compound	functional	remark	result
Pnma NiSi(111) on R-3m Bi2Te2S(0001)	r²SCAN+rVV10	this method failed a lab check: work of separation	work of separation 1.00 J/m²
crystalline Zn/amorphous Al<sub>2</sub>O<sub>3</sub> interface, interfacial oxygen 2 nm⁻²	DFT (r2SCAN)	a learned potential made the glass	work function of the parted electrode 4.770 eV; unrelaxed work of separation 1.977 J/m²
largely disordered Tl<sub>3</sub>Ir/amorphous ZrO<sub>2</sub> interface, interfacial oxygen 2 nm⁻²	DFT (r2SCAN)	a learned potential made the glass	work function of the parted electrode 4.105 eV; unrelaxed work of separation 1.336 J/m²
Cmcm ZrSi2(010) on P63/mmc MoTe2(0001)	r²SCAN+rVV10	this method failed a lab check: work of separation	work of separation 1.24 J/m²
Hf<sub>3</sub>Rh<sub>5</sub> deposited on In<sub>2</sub>AsP (001)	r²SCAN with HSE06 band edges	this method failed its lab check	electron barrier -0.06 eV; hole barrier 0.81 eV
YNi<sub>3</sub> deposited on InGaAs<sub>2</sub> (001)	r²SCAN with HSE06 band edges	this method failed its lab check	electron barrier -0.35 eV; hole barrier 0.87 eV
Y(0001) on TaN-ended TaN(11−21) (ε-TaN structure)	r²SCAN+rVV10	this method failed its lab check	work of separation 3.33 J/m²; work of adhesion (at most twice the metal's surface energy) 2.42 J/m²; contact angle 0 degrees
Tm deposited on BeTe (001)	r²SCAN with HSE06 band edges	this method failed a lab check: a barrier's change between two contacts on one III–V crystal; this method failed a lab check: a barrier's change between two nitrides or other such compounds on Si or Ge; 4f levels left out	electron barrier 0.86 eV; hole barrier 1.55 eV
TaN deposited on c-BN (001)	r²SCAN with HSE06 band edges	this method failed its lab check	electron barrier 3.84 eV; hole barrier 1.94 eV
IrSn deposited on ZnO (10-10)	DFT (r2SCAN)	-	interface energy 1.16 J/m²
Mg5Ga2 on ZnO(0001)	DFT (r2SCAN)	-	interface energy -4.16 J/m²
tetragonal TiAlN<sub>2</sub> (001) [rock salt (100)]/tetragonal Ti<sub>5</sub>Si<sub>4</sub> (001) interface	r²SCAN+rVV10	-	work of separation 3.03 J/m²; shortest distance across 1.98 Å; contact potential -1.87 eV
cubic YZn (100)/hexagonal Mg (0001) interface	r²SCAN+rVV10	-	work of separation 1.89 J/m²; shortest distance across 2.55 Å; contact potential 0.50 eV
HgI<sub>2</sub>/SnS vdW heterojunction	r²SCAN+rVV10	-	binding energy 11.99 meV/Å²; spacing 3.49 Å; interface dipole 0.045 eV
TiPt<sub>3</sub> deposited on InP (001)	r²SCAN with HSE06 band edges	this method failed its lab check	electron barrier 0.31 eV; hole barrier 1.02 eV
monoclinic ScNbO<sub>4</sub> (110)/orthorhombic BaZnF<sub>4</sub> (010) heterointerface	r²SCAN+rVV10 with HSE06 band edges	-	valence offset (film less substrate) 1.85 eV; conduction offset (film less substrate) -0.18 eV
tetragonal ZrSiS (001)/hexagonal SrAg<sub>5</sub> (10-10) interface	r²SCAN+rVV10	-	work of separation 1.15 J/m²; shortest distance across 2.79 Å; contact potential 1.71 eV
amorphous Si0.8P0.2O2.1 on monolayer MoSe2	DFT (r2SCAN)	a learned potential made the glass; this method failed its lab check	insulator density 2.182 g/cm³; insulator's optical permittivity 2.102
tetragonal LaOCl (001) with a hexagonal NbB<sub>2</sub> (10-11) overlayer	r²SCAN+rVV10 with HSE06 band edges	this method failed a lab check: a barrier's change between two metals on one substrate	electron barrier 1.43 eV; hole barrier 4.18 eV
amorphous SiO<sub>2</sub>/largely crystalline HfO<sub>2</sub> with a layer of Ta-Sr oxide containing 75% Ta and 25% Sr	DFT (r2SCAN)	a learned potential made the glass	threshold shift -0.465 V; added thickness 3.090 Å; energy per cation from its crystalline oxide -0.347 eV
Co (0001) bonded to Bi<sub>2</sub>O<sub>3</sub> (−101)	r²SCAN+rVV10	-	spacing 2.15 Å
Ga<sub>0.3125</sub>Al<sub>0.6875</sub>As–Al<sub>0.875</sub>In<sub>0.125</sub>P heterointerface grown on GaAs(001)	HSE06 + SOC	-	electron barrier from the first layer into the second -0.482 eV; hole barrier from the first layer into the second 0.476 eV; calculated first layer's gap 1.954 eV; calculated second layer's gap 1.949 eV
Tb deposited on CdTe (001)	r²SCAN with HSE06 band edges	this method failed a lab check: a barrier's change between two contacts on one III–V crystal; this method failed a lab check: a barrier's change between two nitrides or other such compounds on Si or Ge; 4f levels left out	electron barrier 0.12 eV; hole barrier 1.13 eV
cubic TmMg (100)/tetragonal TiAl<sub>3</sub> (001) interface	r²SCAN+rVV10	-	work of separation 2.76 J/m²; shortest distance across 2.98 Å; contact potential -1.11 eV
amorphous Hf<sub>0.8</sub>Y<sub>0.2</sub>O<sub>1.38</sub>N<sub>0.35</sub>/4H-SiC stack	r²SCAN with hybrid band edges	a learned potential made the glass; this method failed a lab check: barrier for electrons	electron barrier 0.44 eV
orthorhombic Ag<sub>3</sub>PS<sub>4</sub> (100)/cubic BP (110) interface	r²SCAN+rVV10	-	work of separation 1.03 J/m²; shortest distance across 1.94 Å; interface dipole -0.72 eV
Mo<sub>3</sub>Si deposited on c-BN (001)	r²SCAN with HSE06 band edges	this method failed its lab check	electron barrier 3.61 eV; hole barrier 2.17 eV
tetragonal AgInS<sub>2</sub> (103)/tetragonal AgAlSe<sub>2</sub> (103) interface, coincidence cell 4	r²SCAN+rVV10	-	work of separation 1.50 J/m²; shortest distance across 2.26 Å; interface dipole -0.55 eV
Pm-3m BaMoO3(100) on P21/c SrNb2O6(011)	r²SCAN+rVV10	-	shortest distance across 1.92 Å; interface dipole 0.24 eV
rhombohedral Ni<sub>3</sub>Se<sub>2</sub> (10-11)/tetragonal Ba<sub>4</sub>As<sub>2</sub>O (001) interface	r²SCAN+rVV10	this method failed a lab check: work of separation	work of separation 0.88 J/m²
Cr (110) bonded to La<sub>2</sub>O<sub>3</sub> (0001)	r²SCAN+rVV10	this method failed a lab check: a work of adhesion's change between two substrates	work of separation 1.70 J/m²; work of adhesion (at most twice the metal's surface energy) 1.70 J/m²; contact angle 117 degrees
TaGe<sub>2</sub> deposited on Ge (001)	DFT (r2SCAN)	-	interface energy 1.09 J/m²